First-principles data

PBEsol+DMFT run on monoclinic Ta3Mo (space group P2/m) finished: largest paramagnetic-state d-shell local moment at long times = 0.076 μB, largest instantaneous d-shell moment m_inst = 1.737 μB, quasiparticle mass renormalization = 1.018
PBEsol+DMFT run on monoclinic Cu2OSe (space group Cc) finished: largest paramagnetic-state d-shell local moment at long times = 0.013 μB, largest instantaneous d-shell moment m_inst = 0.409 μB, quasiparticle mass renormalization = 1.007
PBEsol+DMFT run on NiCuTe (space group F-43m), at 10 GPa finished: largest paramagnetic-state d-shell local moment at long times = 0.053 μB, largest instantaneous d-shell moment m_inst = 0.907 μB, quasiparticle mass renormalization = 1.143
PBEsol+DMFT run on 1T-titanium(IV) selenide, +1.2% uniaxial strain parallel to [11-20] finished: largest paramagnetic-state d-shell local moment at long times = 0.059 μB, largest instantaneous d-shell moment m_inst = 1.468 μB, quasiparticle mass renormalization = 1.093
PBEsol+DMFT run on orthorhombic CoBiS (space group Pmn21), (010) in-plane biaxial strain of +2.25%, no out-of-plane cell relaxation finished: largest paramagnetic-state d-shell local moment at long times = 0.228 μB, largest instantaneous d-shell moment m_inst = 1.410 μB, quasiparticle mass renormalization = 1.512
PBEsol+DMFT run on orthorhombic platinum manganese (MnPt) (space group Pmma) finished: largest paramagnetic-state d-shell local moment at long times = 3.963 μB, largest instantaneous d-shell moment m_inst = 4.063 μB
PBEsol+DMFT run on Heusler MnCo2Ge finished: largest paramagnetic-state d-shell local moment at long times = 3.404 μB, largest instantaneous d-shell moment m_inst = 3.584 μB
PBEsol+DMFT run on monoclinic Zr2Co2FeNi (space group C2/m), at the lattice parameters of Zr2Co2NiPd finished: largest paramagnetic-state d-shell local moment at long times = 1.067 μB, largest instantaneous d-shell moment m_inst = 2.068 μB, quasiparticle mass renormalization = 1.760
PBEsol+DMFT run on TiNbCN (space group Pmm2) finished: largest paramagnetic-state d-shell local moment at long times = 0.154 μB, largest instantaneous d-shell moment m_inst = 1.609 μB, quasiparticle mass renormalization = 1.146
PBEsol+DMFT run on orthorhombic cobalt monoboride (CoB) (space group Cmcm), shear strain of +3.38% between the [010] and [100] directions finished: largest paramagnetic-state d-shell local moment at long times = 0.095 μB, largest instantaneous d-shell moment m_inst = 1.410 μB, quasiparticle mass renormalization = 1.317
PBEsol+DMFT run on orthorhombic MoSiC2 (space group Pmn21) finished: largest paramagnetic-state d-shell local moment at long times = 0.278 μB, largest instantaneous d-shell moment m_inst = 1.765 μB, quasiparticle mass renormalization = 1.180
PBEsol+DMFT run on Ni2B (space group P63/mmc), on the lattice of Pt2B finished: largest paramagnetic-state d-shell local moment at long times = 0.102 μB, largest instantaneous d-shell moment m_inst = 1.046 μB, quasiparticle mass renormalization = 1.403
PBEsol+DMFT run on MgAgAs-type TiPtGe, -1.6% isotropic strain within the (001) plane finished: largest paramagnetic-state d-shell local moment at long times = 0.021 μB, largest instantaneous d-shell moment m_inst = 1.574 μB
PBEsol+DMFT run on TiNiPt5 (space group P4/mmm) finished: largest paramagnetic-state d-shell local moment at long times = 0.424 μB, largest instantaneous d-shell moment m_inst = 1.549 μB, quasiparticle mass renormalization = 1.287
PBEsol+DMFT run on Ti3Zr (space group Cmmm), on the lattice of Sc3Zr finished: largest paramagnetic-state d-shell local moment at long times = 0.537 μB, largest instantaneous d-shell moment m_inst = 1.780 μB, quasiparticle mass renormalization = 1.388
PBEsol+DMFT run on hexagonal ScPdSi (space group P-62m) finished: largest paramagnetic-state d-shell local moment at long times = 0.020 μB, largest instantaneous d-shell moment m_inst = 0.778 μB, quasiparticle mass renormalization = 1.012